First-principles data

amorphous HfO2 on monolayer WS2, Hf atom (bonded to 6 O at 1.96 to 2.30 Å; 1.9 Å from the defect's centre; 2.2 Å into the amorphous HfO2 from the interface) at an O vacancy (charge +2; 1.1 Å into the amorphous HfO2 from the interface) in a stack; PBEsol ΔSCF on HSE06+D3(BJ) geometries (remark: atoms' shifts narrowly missed their lab check; one small model of the interface; atoms move off their sites; the defect has rebonded away from its first site; the frozen core made Hf's shifts 21% too large in test molecules); core-level Hf 4f binding-energy shift (relative to the mean line inside the amorphous HfO2 without the defect): 0.68 eV; initial-state part of the Hf 4f shift (relative to the mean line inside the amorphous HfO2 without the defect): 0.71 eV; final-state (screening) part of the Hf 4f shift (relative to the mean line inside the amorphous HfO2 without the defect): -0.03 eV
monoclinic HfO2(001) film on an amorphous SiO2 substrate, Hf atom (bonded to 6 O at 2.02 to 2.81 Å; 3.1 Å from the defect's centre; 1.1 Å into the monoclinic HfO2 from the interface) at an O vacancy (charge -2; 3.4 Å into the monoclinic HfO2 from the interface) in a stack; PBEsol ΔSCF on HSE06 geometries (remark: atoms' shifts narrowly missed their lab check; one small model of the interface; the frozen core made Hf's shifts 21% too large in test molecules); core-level Hf 4f binding-energy shift (relative to the same atom without the defect): -1.15 eV; initial-state part of the Hf 4f shift (relative to the same atom without the defect): -0.39 eV; final-state (screening) part of the Hf 4f shift (relative to the same atom without the defect): -0.76 eV